1. Ni (Fm$\bar{3}$m), +0.75% uniaxial strain along [111]: TPSS calculated band gap 0.00 eV; vs observed: unstrained Ni (Fm-3m): band gap = 0 eV (a metal, no gap)
2. TiS (titanium sulfide) (P$\bar{6}$m2), +2.4% biaxial strain in the (11-20) plane: HSE12 calculated band gap 0.00 eV
3. Mg2Co10As3P (C2): HSE06 (remark: doubtful: it relaxed to a cell whose proportions differ from the given one's by over 8%) calculated band gap 0.00 eV
4. Sc2CoAs (Amm2), -1.2% biaxial strain in the (010) plane: mBEEF calculated band gap 0.00 eV
5. intermetallic Sc$_{2}$CoNiZn$_{2}$ (Pmna): TPSS calculated band gap 0.00 eV
6. ScZrTaO$_{6}$ (scandium zirconium tantalum oxide) (P4$_{2}$nm), +2.25% shear strain between [001] and [110]: r2SCAN calculated band gap 3.79 eV
7. C$_{16}$H$_{16}$N$_{2}$S$_{4}$ (P$\bar{1}$), at 2 GPa: DD-RSH-CAM calculated band gap 3.94 eV
8. CoGeO3 (Cmcm), on the lattice of MnGeO3: HSE06 calculated band gap 3.04 eV